{"compound": "interstitial O2 in a-InGaZnO4", "system": "charge 0, as a triplet O2 molecule, with O bonded to In at 2.62 Å, and O bonded to no metal", "method": "DFT (r2SCAN)", "remark": "a learned potential made the glass", "bond distance R_O–O [Å]": 1.209, "harmonic wavenumber of the highest localised defect vibration (host immobilised) [cm⁻¹]": 1550, "mean Bader charge on those oxygen atoms [e]": -0.06}